First-principles data

According to r2SCAN, zinc-blende CdO has a bulk modulus B of 108 GPa. In experiments on CdO (Fm-3m), the bulk modulus is 140 GPa.
At the PET-OMat-S (machine-learned potential) level, Al4B3P7 (Imm2) shows a bulk modulus B of 106 GPa.
At the PBEsol level, Ca4Mn4P4CN3 (I4mm, No. 107) shows a bulk modulus B of 128 GPa.
According to rVV10, C5H4Br2OS2 (C2/c, No. 15) has a bulk modulus B of 15 GPa.
According to HSE06, W3Si2 (P4/mbm, No. 127) has a bulk modulus B of 278 GPa.
At the r2SCAN level, Ba6MgAu (I4/mmm, No. 139) shows a bulk modulus B of 12 GPa.
According to MACE-MPA-0 (machine-learned potential), HfRh4In2Si (P4/mmm, No. 123) has a bulk modulus B of 172 GPa.
At the r2SCAN level, RhAgCu2 (Pmm2) shows a bulk modulus B of 166 GPa.
According to r2SCAN, Ti2RuC (P63/mmc, No. 194) has a bulk modulus B of 217 GPa.
At the PET-OMat-S (machine-learned potential) level, In2CrTeO8 (Cmmm) shows a bulk modulus B of 155 GPa.
According to SevenNet-0 (machine-learned potential), MgZnSe2 (P4/mmm) has a bulk modulus B of 67 GPa.
At the vdW-DF-cx level, Co3Sb (Pm-3m, No. 221) shows a bulk modulus B of 212 GPa.